Computed values

CaMn3V4O12 [Im-3] by r²SCAN => theoretical bandgap 0.00 eV
Sc₂Te [Pnma, No. 62] by r²SCAN => bulk elastic modulus 73 GPa
Hf2ZrFe9 [R-3m] by r²SCAN => largest atomic magnetic moment 2.62 Bohr magnetons, μ0M 1.25 T, spin polarization ratio at the Fermi energy (absolute value) 13 %, lowest energy among non-FM spin configurations, referenced to FM 83 meV per magnetic atom
LiZnGaSe₃ [Cm, No. 8] by r²SCAN+rVV10 => volumetric mass density 4.62 g cm⁻³, E_hull (compound itself excluded from the hull) 17 meV/atom, cohesive energy 3.36 eV/atom
La₂CoMn₆Rh₇O₂₄ [R3̄, No. 148] by HSE06 => theoretical bandgap 2.34 eV
strontium hafnium oxide [Pnma, No. 62] by r²SCAN+rVV10 => shear modulus G 97 GPa, Young's modulus 245 GPa; vs expt.: shear modulus = 87.9 GPa (orthorhombic perovskite, ceramic, 298 K, 91% dense, ultrasonic pulse-echo), Young's modulus = 194 GPa (perovskite)
NdIr₃ [R3̄m, No. 166] by r²SCAN (remark: 4f moments left out) => net magnetization 0.00 μ_B/atom
Er2Rh2Al [Immm], (001) surface by r²SCAN (remark: on (001), C next to Er, H to Er and Rh) => DFT-r2SCAN reaction barrier for CH₄ dissociation from the adsorbed molecular precursor 1.04 eV, r²SCAN barrier height Eb for dissociative chemisorption of gaseous CH₄ 0.915 eV, r2SCAN energy of CH₄ fragments coadsorbed on neighboring sites 0.03 eV, r2SCAN transition-state energy for CH₄ dissociation 0.92 eV
Hf₃ZrO₈ [P1̄, No. 2] by a fit to the RPA's screening (on r²SCAN's bands) => inverse screening length μ 1.47 Å⁻¹
Nb₃Mo₂Ru(010) surface [Cmmm, No. 65] by r²SCAN => surface energy per unit area 2.66 J m⁻²
Gd₃Sc₅O₁₂ [Ia3̄d, No. 230] by r²SCAN => volumetric mass density 5.54 g cm⁻³, E_hull (compound itself excluded from the hull) 91 meV/atom, cohesive energy 7.04 eV/atom
Sr3GeO5 [I4cm], (100) surface by r²SCAN => surface energy per unit area 0.98 J m⁻²